DFT results

crystal & symmetry & system & expt. & method & remark & result \\
\hline
Ba2IrZnN & P4/mmm & Cu substituting for Zn, 16.7% Cu & - & hybrid DFT (HSE06) & - & density of states within about 0.4 eV of the Fermi energy 0.408 states/eV per atom \\
TaNb2Co9 & P4/mmm & neutral Nb vacancy, 48-atom cell, from the pure elements & - & DFT (r2SCAN) & doubtful & formation energy 1.38 eV \\
(100)-oriented AgCd$_2$GaSe$_4$ surface & I$\bar{4}$2m, #121 & 12.0 Å slab & - & hybrid DFT (HSE06) & - & average nearest-neighbour interatomic distance 2.476 angstrom; slab thickness between the outermost nuclei 12.44 angstrom; shortest interatomic contact 2.345 angstrom \\
Sn$_8$Ge$_4$Pb$_3$Si & Pm, #6 & - & - & DFT (PBEsol) & - & atomic volume 31.8 Å3/atom \\
Y$_3$Ir$_2$In$_4$ & P$\bar{6}$, #174 & neutral vacant yttrium site (VY), 27-site supercell & - & DFT (r2SCAN) & - & mean radial displacement of the defect's first coordination shell (positive outward) -0.090 angstrom; largest host-atom relaxation distance 0.334 angstrom \\
Ti$_2$VCN$_2$ & I4mm, #107 & phosphorus-for-carbon substitution (P$_{C}$), 1 in every 5 substituted & - & hybrid DFT (HSE06) & doubtful: it includes the strain energy of another functional's geometry & substitution energy E$_{sub}$ 2.46 eV \\
(010)-oriented IrPTe surface & Pca2$_1$, #29 & 12.1 Å slab & - & HISS & - & VBM depth below vacuum 5.64 eV \\
(100)-oriented ScGaAl surface & Pnma, #62 & 9.9 Å slab & - & PET-MAD-S 1.6 (machine-learned potential) & - & surface energy per unit area 1.68 J m-2 \\
(010)-oriented BaPd$_2$Al$_5$ surface & Immm, #71 & 11.0 Å slab & - & HSEsol & doubtful: it includes the strain energy of another functional's geometry & surface energy per unit area 1.27 J m-2 \\
W3Mo5 & Im-3m & Pb substituting for Mo (next to 8 Mo), 1 in 20 & - & hybrid DFT (HSE06) & - & density of states within about 0.4 eV of the Fermi energy 0.379 states/eV per atom \\
Mg$_2$MnAu$_9$ & P4/mmm, #123 & neutral antisite magnesium on the gold sublattice (MgAu) (site 1 of 4), 24-site supercell & - & DFT (r2SCAN) & doubtful & density of states within about 0.4 eV of the Fermi energy 0.294 states/eV per atom \\
NbTi5C6 & P2/m & neutral C vacancy (site 2 of 4), 24-atom cell, from the pure elements & - & DFT (r2SCAN) & - & formation energy 1.22 eV \\
Ca$_2$Rh$_2$In$_7$Sn & P1, #1 & closely spaced dopants & - & PET-OMAD-S (machine-learned potential) & - & pairwise interaction energy ΔE$_{int}$ (positive = repulsive) 0.118 eV \\
HfNbAg & P4/nmm & (100) surface, 8.5 Å film & - & HSEsol+SOC & - & density of states within about 0.2 eV of the Fermi energy 0.635 states/eV per atom \\
Ga2Al4AsSb5 & Pmm2 & Pb substituting for Ga, 1 in 8 & - & DFT (r2SCAN) & doubtful & substitution energy E$_{sub}$ 1.30 eV \\
Heusler HfPd2Al & Fm-3m & (110) surface, 6.7 Å film & - & DFT (r2SCAN) & - & work function 4.03 eV \\
ScZrSnC & P$\bar{6}$m2, #187 & - & - & DFT (PBEsol) & - & lowest optical-branch frequency at the BZ center (negative for an imaginary mode) 63.40 cm-1 \\
B$_3$N$_2$As & R32, #155 & oxygen-for-nitrogen substitution (ON) (site 2 of 2), with 6.25% oxygen & - & vdW-DF3-opt2 & - & calculated maximum gap around the Fermi energy 1.079 eV; calculated HOMO-LUMO gap 0.000 eV \\
Ca$_2$Mg$_3$Zn & P6$_3$/mmc, #194 & - & - & DFT (PBEsol) & - & elastic stiffness constant C$_{33}$ 69.35 GPa; elastic stiffness constant C$_{44}$ 22.61 GPa; Poisson's ratio (Hill) 0.233; polycrystalline longitudinal sound velocity 5.170 km/s; polycrystalline transverse sound velocity 3.052 km/s; Debye temperature (elastic) 344.0 K \\
(100)-oriented ZrTi$_2$Nb$_6$ surface & C2/m, #12 & 9.6 Å slab & - & HSE12s+SOC & - & work function 3.54 eV \\
CuInSe2 & I-42m & - & CuInSe2 (chalcopyrite, I-42d): bulk modulus = 48 GPa & hybrid DFT (HSE06) & - & K$_0$ 21 GPa \\
TiPtAu & - & (001)-oriented film, film thickness ~8 Å, plane indexed on the ordered lattice & - & hybrid DFT (HSE06) & - & work function 5.19 eV \\
GaAlTeS & P3m1, #156 & bismuth-for-tellurium substitution (BiTe), 1 in every 9 substituted & - & PBEsol+D3(BJ) & doubtful: the moment doesn't fit the electron count, so bands are partly filled on this k-mesh & calculated maximum gap around the Fermi energy 0.381 eV; calculated HOMO-LUMO gap 0.000 eV \\
(11$\bar{2}$0)-oriented BaMoSbO$_6$ surface & P312, #149 & 8.1 Å slab & - & r2SCAN+D3(BJ)-ATM & - & density of states within about 0.2 eV of the Fermi energy 0.213 states/eV per atom \\
Sb2SSeTe & - & 2D slab & - & DFT (PBEsol) & - & VBM depth below vacuum 5.08 eV \\
(010)-oriented ZrTiN surface & Pmmn, #59 & 10.3 Å slab & - & DFT (r2SCAN) & - & calculated energy band gap 0.00 eV \\
CsRbCd$_2$P$_2$ & P$\bar{3}$m1, #164 & - & - & PET-MAD-S 1.6 (machine-learned potential) & - & K$_0$ 32 GPa \\
Ti2TaGe6 & C222 & Si substituting for Ge (next to 5 Ge, 1 Ta and 4 Ti), 1 in 24 & - & r2SCAN+rVV10 & - & density of states within about 0.4 eV of the Fermi energy 0.322 states/eV per atom \\
Pd3Al & I4/mcm & (101) surface, 8.9 Å film & - & DFT (PBEsol) & - & density of states within about 0.2 eV of the Fermi energy 0.531 states/eV per atom \\
InNiRh2B & P2/m, no. 10 & - & - & DFT (r2SCAN) & - & lattice constant a 3.887 angstrom; unit-cell parameter b 4.108 angstrom; unit-cell edge length c 4.109 angstrom \\
Pd$_2$Ge & P31m, #157 & tin-for-palladium substitution (SnPd) (11-fold site), 1 in every 18 substituted & - & AM05 & doubtful: it includes the strain energy of another functional's geometry & substitution energy E$_{sub}$ 1.31 eV \\
Ca2Ni12P7 & P-6 & Mg substituting for Ca (15-fold site), 1 in 4 & - & MS-B86bl & - & density of states within about 0.4 eV of the Fermi energy 0.531 states/eV per atom \\